First-principles data

crystal; symmetry; system; functional; remark; A(⁹¹Zr) principal value (smallest in magnitude) [MHz]; A(⁹¹Zr) principal value (middle in magnitude) [MHz]; ⁹¹Zr principal hyperfine coupling constant of largest magnitude [MHz]
HfZrO4; Pc; W on Hf's site next to a vacancy of Hf, polar orthorhombic phase, Hf and Zr in alternate (001) planes, charge -3, spin 1/2, about C1 symmetry, nucleus: Zr with 7 O at 2.04 to 2.27 Å, 3.49 Å from the atom with the most spin; hybrid DFT (HSE06); "hardly checked against measurements for such a metal; the isotropic part is numerically unsure by about 3 MHz; the isotropic part lacks core polarization"; -5.27; -5.91; -6.44
monoclinic O2Zr; -; Cl substitutional on O next to a Nb substitutional on Zr, charge -1, spin 1/2, on the O site with 3 Zr at a mean 2.09 Å, about C1 symmetry, nucleus: Zr with 7 O at 2.11 to 2.31 Å, 3.02 Å from the atom with the most spin; hybrid DFT (HSE06); "hardly checked against measurements for such a metal; the isotropic part is numerically unsure by about 3 MHz; the isotropic part lacks core polarization"; -2.78; -7.94; -10.3